DFT-HSE06 run on FeBiO4 (Cmmm, orthorhombic), neutral O self-interstitial, 24-atom cell finished: density of electronic states g(E) within roughly 0.4 eV on either side of the Fermi level = 0.070 states/eV per atom, spin polarization near E_F = -0.15 %, max. atomic spin moment m_s = 4.154 μB
r2SCAN+SOC run on L12 NbIr3, Li on the Nb site, 1 in 8 finished: density of electronic states g(E) within roughly 0.4 eV on either side of the Fermi level = 0.535 states/eV per atom
DFT-HSE06 run on La9Ru4In5 (I4/mmm) finished: density of electronic states g(E) within roughly 0.4 eV on either side of the Fermi level = 0.535 states/eV per atom
DFT-HSE06 run on ScRu2RhGa4 (R-3m, rhombohedral), Si on the Ga site (next to 6 Ga, 3 Rh, 4 Ru and 1 Sc), 1 in 16 finished: density of electronic states g(E) within roughly 0.4 eV on either side of the Fermi level = 0.237 states/eV per atom